Calculated properties

Formula  Symmetry  Case  Theory  Remark  Result
orthorhombic Co5 Fe1 Mn6(001) surface  Immm  5.9 Å film  HSE  -  N(E) within ~0.2 eV of EF 0.239 states/eV per atom; spin polarization near EF 8.55 %; maximum local spin moment 3.919 μ_B
orthorhombic Mo3 Ta1 Ti1(010) surface  Fmm2  4.5 Å film  GGA-PBEsol  -  N(E) within ~0.2 eV of EF 1.101 states/eV per atom
tetragonal Ga2 Ni2 Sr1  I4/mmm  -  r2SCAN+rVV10  -  N(E) within ~0.2 eV of EF 0.705 states/eV per atom
hexagonal Pt2 Si1 Sr1(11-20) surface  P6222  10.3 Å film  MS0  -  N(E) within ~0.2 eV of EF 0.308 states/eV per atom
tetragonal Mn1 Pd8(110) surface  I4/mmm  11.6 Å film  WC  -  N(E) within ~0.2 eV of EF 1.378 states/eV per atom; spin polarization near EF 10.78 %; maximum local spin moment 3.781 μ_B
monoclinic C3 Cr2 Ti2(110) surface  C2/m  11.3 Å film  GGA-PBEsol  -  N(E) within ~0.2 eV of EF 0.675 states/eV per atom
tetragonal P2 Sc1 Ti2 Zr1  I4mm  -  r²SCAN  -  N(E) within ~0.2 eV of EF 0.673 states/eV per atom
tetragonal O1 V1(001) surface  P4/nmm  17.9 Å film  HSE  -  N(E) within ~0.2 eV of EF 0.362 states/eV per atom
Ni3Ti-type TiPt3(0001) surface  -  4.5 Å film  optB88-vdW  -  N(E) within ~0.2 eV of EF 1.247 states/eV per atom
monoclinic C2 N1 Y6  C2/m  -  BEEF-vdW  -  N(E) within ~0.2 eV of EF 0.833 states/eV per atom
tetragonal Mo5 Nb2 Ta1(100) surface  I4/mmm  4.5 Å film  rMS-RPBEl  doubtful  N(E) within ~0.2 eV of EF 1.324 states/eV per atom
HfZr3Nb  P-1  (010) surface, 14.0 Å film  r2SCAN+SOC  -  N(E) within ~0.2 eV of EF 1.229 states/eV per atom
tetragonal Cu1 Ge1 P2(110) surface  I-42d  5.6 Å film  GGA-PBEsol  -  N(E) within ~0.2 eV of EF 0.644 states/eV per atom
V2Mo3  R-3m  (10-11) surface, 10.8 Å film  r²SCAN  -  N(E) within ~0.2 eV of EF 0.849 states/eV per atom
cubic Ag1 La1 Y1 Zn1(110) surface  F-43m  12.9 Å film  LDA  -  N(E) within ~0.2 eV of EF 1.115 states/eV per atom
tetragonal Ag1 Cu2(110) surface  I4/mmm  7.7 Å film  mBEEF  -  N(E) within ~0.2 eV of EF 0.326 states/eV per atom
Mn4NiAuN2  P-6m2  (11-20) surface, 4.2 Å film  r²SCAN  -  N(E) within ~0.2 eV of EF 0.346 states/eV per atom; spin polarization near EF -7.60 %; maximum local spin moment 3.813 μ_B
orthorhombic As2 Co1 Cr1  Pmn21  -  HSE  -  N(E) within ~0.2 eV of EF 0.288 states/eV per atom; spin polarization near EF 44.22 %; maximum local spin moment 2.792 μ_B
tetragonal Mo5 W2(001) surface  I4/mmm  11.0 Å film  r²SCAN  doubtful  N(E) within ~0.2 eV of EF 0.812 states/eV per atom
orthorhombic Pd3 Te2(010) surface  Ibam  16.4 Å film  GGA-PBEsol  -  N(E) within ~0.2 eV of EF 0.623 states/eV per atom
Ga2 Pd2 Pt1 Rh1  -  film, in (110) orientation,, about 7 Å thick (on the ordered crystal's own axes), with Sn for the outermost Ga  r²SCAN  -  N(E) within ~0.2 eV of EF 0.532 states/eV per atom
TiMo6  Fmmm  (100) surface, 6.3 Å film  r²SCAN  doubtful  N(E) within ~0.2 eV of EF 1.105 states/eV per atom
cubic Au1 Cu1 Rh1 Zn1  F-43m  -  HSE  -  N(E) within ~0.2 eV of EF 0.151 states/eV per atom; ⟨vF⟩ 11.25 10⁵ m/s
tetragonal Ag1 Au4 Ni1(110) surface  P4/mmm  8.1 Å film  HSE  -  N(E) within ~0.2 eV of EF 0.317 states/eV per atom